Computed values

formula  case  method  remark  result
bare TiN(100) surface  reaction [C4H9S]* + GaMe3 → Me* + [C4H9S]GaMe2 (GaMe3 = trimethylgallium) at a full inhibitor layer of butanethiol (bound by BuSH → C4H9S* + ½ H2; 5.6 per nm²), less one molecule per cell,, lateral cell area 1.78 nm², under 10 Pa of gas  transition-state theory on r²SCAN+rVV10  not checked against measurements; from a constrained structure, not a true saddle; the products lie above the transition state; the reference layer relaxed to a lower form; the top may be a constrained point on the way into the layer; with estimated vibrations  Arrhenius activation energy of the reaction from the adsorbed state (250 °C) 1.06 eV; log10 of the prefactor of the reaction from the adsorbed state in s⁻¹ (250 °C) 12.1; log10 of the rate constant of the reaction from the adsorbed state in s⁻¹ (250 °C) 1.9; log10 of the reaction probability per collision (250 °C) -14.1
bare (0001) face of ruthenium  reaction Hf(OtBu)4 → C16H35HfO4* + H* (by C-H scission; Hf(OtBu)4 = tetrakis(tert-butoxo)hafnium) at a full inhibitor layer of (dimethylamino)trimethylsilane (bound by SiMe3(NMe2) → SiC5H14N* + ½ H2; 1.9 per nm²), lateral cell area 1.57 nm², under 10 Pa of gas  transition-state theory on optB88-vdW//r²SCAN+rVV10  not checked against measurements; an unconfirmed saddle; the inhibitors move aside, over an unknown barrier; with estimated vibrations  Arrhenius activation energy of the reaction from the adsorbed state (250 °C) 1.02 eV; log10 of the rate constant of the reaction from the adsorbed state in s⁻¹ (250 °C) 1.5
methylated amorphous SiO2 with 2.8 Si-CH3/nm² and 1.4 OH/nm² (model of SiOCH)  reaction O-H* + AlHMe2 → O-AlMe2* + H2 (AlHMe2 = hydridodimethylaluminium) at a full inhibitor layer of (dimethylamino)trimethylsilane (bound by SiMe3(NMe2) + H* → SiC3H9* + C2H7N; 0.7 per nm²), lateral cell area 1.45 nm², under 10 Pa of gas  transition-state theory on ωB97M-V//r²SCAN+rVV10  not checked against measurements; one patch of a glass that a learned potential made; the slab may have a lower form; with estimated vibrations  Arrhenius activation energy of the reaction from the adsorbed state (250 °C) 1.35 eV; log10 of the rate constant of the reaction from the adsorbed state in s⁻¹ (250 °C) 0.2; log10 of the reverse rate constant in s⁻¹ (250 °C) -5.3; log10 of the reaction probability per collision (250 °C) -10.5
β-Si3N4(0001) with 6.0 Cl and 6.0 NH per nm²  reaction HfCl4 → HfCl4 (which only trades Cl with the surface, and is left with no bond to it), 1.50 nm² cell, gas at 10 Pa  transition-state theory on HSE06-D3(BJ)//r²SCAN+rVV10  r2SCAN+rVV10 missed its lab check on sticking probabilities  Arrhenius activation energy of the reaction from the adsorbed state (250 °C) 1.70 eV; log10 of the rate constant of the reaction from the adsorbed state in s⁻¹ (250 °C) -4.5; log10 of the forward rate per site in s⁻¹, ignoring the reverse reaction (250 °C) -13.1